Formula	Case	Functional	Remark	Most stable defect charge state with the Fermi energy at the amorphous HfO2 valence-band edge [e]	Most stable charge state when E_F lies at the CBM of a-HfO2 [e]
missing O atom near the interface of amorphous HfO2 with amorphous SiO2	d_int = 2.0 Å (in a-HfO2, from interface #1)	HISS	one site in one model; shallow levels aren't counted; the defect moves or rebonds away from this site; a lower structure may be missing	2	-2